Simulation summary

a-InGaZnO₄ cooled at a rate of 3 × 10¹² K/s, O atom (bonded to 1 Ga and 3 Zn; 3.76 Å from the defect) at an O vacancy (charge +2; the missing O was bonded to 1 In, 1 Ga and 1 Zn; nearest metals Ga at 2.2 Å, In at 2.3 Å, Zn at 2.3 Å, Zn at 2.7 Å and Zn at 3.2 Å) / HSE06 on r2SCAN geometries (remark: such values missed their lab check; a learned potential made the glass) / electric quadrupole coupling constant C_Q of the O-17 nucleus: -3.48 MHz
amorphous indium gallium zinc oxide with an atomic ratio of In:Ga:Zn = 3:1:1, O atom (neighbours In at 2.10 Å (which has 5 O), In at 2.16 Å (4 O), In at 2.26 Å (6 O), In at 2.45 Å (6 O); 2.27 Å from the defect) at an O vacancy (charge +2; the missing O was bonded to 3 In; nearest metals In at 2.1 Å, In at 2.2 Å, In at 2.3 Å, In at 3.2 Å and In at 3.3 Å) / LAK on r2SCAN geometries (remark: such values missed their lab check; a learned potential made the glass) / electric quadrupole coupling constant C_Q of the O-17 nucleus: 2.81 MHz / electric-field-gradient (EFG) asymmetry η: 0.52